Task: estimate the DFT (r2SCAN) result for PtRh3La2Si4 in P-4m2, #115.
Answer: Pt 5d electron count per atom (filled states) 8.9, centroid of the occupied Pt 5d PDOS (E_F = 0) -4.34 eV, Si 3p electron count per atom (filled states) 2.7 and centroid of the occupied Si 3p PDOS (E_F = 0) -3.60 eV

Q: What does r²SCAN+rVV10 give for ZnBa2As2 in Cmc21, #36?
A: The Ba 5p electron count per atom (filled states) is 6.0, the mean energy of the filled barium 5p states measured from the valence band edge is -13.44 eV, the Zn 3d electron count per atom (filled states) is 10, the mean energy of the filled zinc 3d states measured from the valence band edge is -7.31 eV, the As 4s electron count per atom (filled states) is 1.8 and the mean energy of the filled arsenic 4s states measured from the valence band edge is -9.99 eV.

Task: estimate the DFT (r2SCAN) result for SnGa2Sr in Pnma, #62.
Answer: Sn 5p electron count per atom (filled states) 2.7 and centroid of the occupied Sn 5p PDOS (E_F = 0) -3.21 eV

Q: What does DFT (r2SCAN) give for La2YMnS5 in Cmc21?
A: The La 5d electron count per atom (filled states) is 1.8, the La 4f electron count per atom (filled states) is 0.2, the centroid of the occupied La 4f PDOS (E_F = 0) is -3.28 eV, the Y 4d electron count per atom (filled states) is 1.9, the Mn 3d electron count per atom (filled states) is 5.4 and the centroid of the occupied Mn 3d PDOS (E_F = 0) is -4.21 eV.

Task: estimate the DFT (r2SCAN) result for Pd4YGe in Pmma, #51.
Answer: Ge 4p electron count per atom (filled states) 2.7 and centroid of the occupied Ge 4p PDOS (E_F = 0) -4.51 eV

Q: What does r²SCAN+rVV10 give for La5GeBi2 in Pbam, #55?
A: The Ge 4p electron count per atom (filled states) is 2.8, the centroid of the occupied Ge 4p PDOS (E_F = 0) is -1.66 eV, the Bi 6s electron count per atom (filled states) is 1.6, the centroid of the occupied Bi 6s PDOS (E_F = 0) is -10.89 eV, the Bi 6p electron count per atom (filled states) is 3.6 and the centroid of the occupied Bi 6p PDOS (E_F = 0) is -2.48 eV.

Task: estimate the DFT (r2SCAN) result for Co3Ge2 in P-6m2.
Answer: Co 3d electron count per atom (filled states) 7.9, centroid of the occupied Co 3d PDOS (E_F = 0) -2.23 eV, Ge 4s electron count per atom (filled states) 1.5, centroid of the occupied Ge 4s PDOS (E_F = 0) -9.40 eV, Ge 4p electron count per atom (filled states) 3.0 and centroid of the occupied Ge 4p PDOS (E_F = 0) -4.09 eV

Task: estimate the DFT (r2SCAN) result for Ir5Rh6Ni in Cmmm, #65.
Answer: Ni 3d electron count per atom (filled states) 8.8, centroid of the occupied Ni 3d PDOS (E_F = 0) -1.81 eV, Rh 4d electron count per atom (filled states) 8.1, centroid of the occupied Rh 4d PDOS (E_F = 0) -3.37 eV, Ir 5d electron count per atom (filled states) 7.8 and centroid of the occupied Ir 5d PDOS (E_F = 0) -3.77 eV